Calculated properties

## V_N near the SiO2/GaN interface on the polar faces of GaN, 1.3 Å from the SiO2/Ga-face GaN(0001) interface (interface 1), on the GaN side
HSE results
remark: one site in one model; the defect moves or rebonds away from this site; includes a wider rearrangement of the stack; this method missed its lab check
ε(+1/0) − E_VBM, GaN: 2.79 eV
ε(0/-1) − E_VBM, GaN: 3.03 eV

## threefold-coordinated N with a dangling bond (bonded to three Ga) near Si3N4/GaN interfaces on polar GaN faces, 1.1 Å from the Si3N4/N-face GaN(000-1) interface (interface 2), on the GaN side
HISS results
remark: one site in one model; the same calculation in HSE06 failed its lab check on Si and SiC
ε(0/-1) − E_VBM, GaN: 1.81 eV